Calculated properties

formula  space group  system  method  theoretical energy band gap [eV]
RbBa2BiO5  Immm  -  DD-r2SCANH  4.1
(100) Cd1 Ge1 Na2 O4 surface  I$\bar{4}$  10.3 Å thick  HSE06  3.3
Mn1 Pt3  P6$_3$/mmc  -  HSE06  0.0
Ag2 Au6 In1  C2/m  -  HISS  0.0
NiRe$_2$O$_8$ (nickel perrhenate)  P$\bar{3}$m1  2D sheet, 2L  HSE06  5.0
Cu2 Se2 Sr1  P$\bar{3}$m1  -  WC  0.3
(100) In4 Pd1 Sr1 surface  P2$_1$/m  13.2 Å thick  HSE06  0.0
La3Cu2Zn  P4/mmm  (110) surface, 10.3 Å film  HISS  0.0